Calculated properties

r2SCAN gives CaNi4Ga8 intermetallic (C2/m) an a of 9.925 Å, a cell length b of 8.503 Å and a unit-cell parameter c of 5.118 Å.
HSE06+BSE gives YScO4 (Cm) a binding energy of the lowest Q = 0 exciton of 1.315 eV, a spectral position of the lowest-energy bright exciton of 4.080 eV, a power reflection coefficient at 589 nm of 12.73 % and a refractive index at 589 nm of 2.110.
HSE06 predicts that the (001) surface plane of VMo4 intermetallic (C2/m) (t_film = 8.0 Å) has an E_vac − E_F of 4.0 eV.
PBEsol gives Au2AgSn4 intermetallic (R-3m) a D(E) averaged from about 0.2 eV below to about 0.2 eV above E_F of 0.400 states/eV per atom.
LDA gives Al substituting for Sn in Cd3SnSe4 (I-42m) (1 in 4) (remark: doubtful: it includes the strain energy of another functional's geometry) an energy of substitution of -0.7 eV.
optPBE-vdW predicts that a sheet of Sn4GeSSe9 (Cm) (1 layer) (remark: doubtful) has an EA of 5.6 eV.
HSE06 gives BaZn2SiGeO7 (P2_1/m) (remark: doubtful: it includes the strain energy of another functional's geometry) a BaZn2Si2O7–BaZn2Ge2O7 mixing energy (Cmcm endmembers as reference) of 0.138 meV/atom.
r2SCAN predicts that V5MnRu4 (P4/mmm) has a calculated electronic band gap of 0.0 eV.
PBEsol predicts that a neutral vacancy on the oxygen sublattice (V_O) (site 3 of 8) in SrUSe2O8 (P-1) (calculated in a cell of 24 atoms) has an average outward displacement of the defect's nearest neighbors of -0.172 Å and a maximum change in position of a host atom of 0.373 Å.
MACE-MPA-0 (machine-learned potential) gives SrAu2In intermetallic (P6_3/mmc) a modulus of rigidity (Hill average) of 18.60 GPa, a Young's modulus (Voigt–Reuss–Hill average) of 49.01 GPa, an elastic constant C11 of 83.38 GPa, an elastic constant C12 of 49.26 GPa, an elastic constant C13 of 33.67 GPa and an elastic constant C33 of 42.03 GPa.
HSE06 gives MgO (Fm-3m) a calculated largest spacing between adjacent energy levels near the Fermi level of 6.596 eV and a calculated E_gap (HOMO-LUMO) of 6.596 eV. In the lab, it shows a band gap of 8.0 eV (probably optical gap).
r²SCAN+D3(BJ)-ATM predicts that a two-dimensional crystal of Y2CBr2 (R-3m) (1 ML) has an average electron effective mass of 0.37 mₑ.
r2SCAN gives Nb8Ir intermetallic (I4/mmm) an average volume per atom of 17 Å³ per atom.
HSE06 predicts that Ni2AgSn intermetallic (Ama2) has a D(E) averaged from about 0.2 eV below to about 0.2 eV above E_F of 0.437 states/eV per atom.
BEEF-vdW gives the zinc cadmium mercury oxide ZnCd3Hg2O6 (Cm) an average volume per atom of 15 Å³ per atom.
LDA predicts that Al substituting for Hg (site 1 of 2) in AgHg2InS4 (Cm) (1 in 8) (remark: doubtful: it includes the strain energy of another functional's geometry) has an energy of substitution of -1.5 eV.
r²SCAN+SOC gives antimony substituting for tin (Sb_Sn) in Ba2Ga3Sn intermetallic (Pmm2) (site fraction 1/4) (remark: doubtful: it includes the strain energy of another functional's geometry) an energy of substitution of -0.4 eV.
HSE06 predicts that the sodium lithium rhodium hydride Na2LiRhH6 (Fm-3m) has a ΔE_f of -0.4 eV atom⁻¹.
HSE03 predicts that a neutral Zn vacancy (site 2 of 4) in YSc3Zn8 (P3m1) (36-atom cell) has a D(E) averaged from about 0.4 eV below to about 0.4 eV above E_F of 0.625 states/eV per atom.
MACE-MPA-0 (machine-learned potential) predicts that germanium substituting for gallium (Ge_Ga) in ordered YCu2Ga0.5Al1.5 (P-4m2) (site fraction 1/4) has an energy of substitution of 0.0 eV.
r2SCAN gives AuCoS2 (P2/c) a ΔE_f of -0.4 eV atom⁻¹.
r2SCAN gives bismuth substituting for silicon (Bi_Si) in Mg4TiSiO8 (C2/m) (site fraction 1/4) an a of 10.27 Å, a cell length b of 5.911 Å, a unit-cell parameter c of 5.929 Å, an average bond length at the dopant site (6 nearest neighbors) of 2.230 Å and a relative variation of the volume per atom of 3.384 %.
r2SCAN gives ordered Cs2SnBr1.5Cl0.5I2 (C2/m) an average volume per atom of 46 Å³ per atom.
r2SCAN predicts that mercury substituting for aluminum (Hg_Al) (site 3 of 3) in ordered In0.2Ga0.2Al0.6Sb (P1) (site fraction 1/9) (remark: doubtful) has an energy of substitution of 1.1 eV.